Computed values

DFT (r2SCAN) run on cubic Dy₃SnC (dysprosium tin carbide) (Pm3̄m) finished: volume = 23.1 Å^3/atom
DFT (r2SCAN) run on orthorhombic KLiUS₃ (potassium lithium uranium sulfide) (Cmcm) finished: volume = 24.8 Å^3/atom
DFT (r2SCAN) run on orthorhombic La₅Pt₄Au intermetallic (Immm) finished: volume = 27.6 Å^3/atom
DFT (r2SCAN) run on orthorhombic Hf₂WO₄(PO₄)₂ (Pbcn) finished: volume = 15.6 Å^3/atom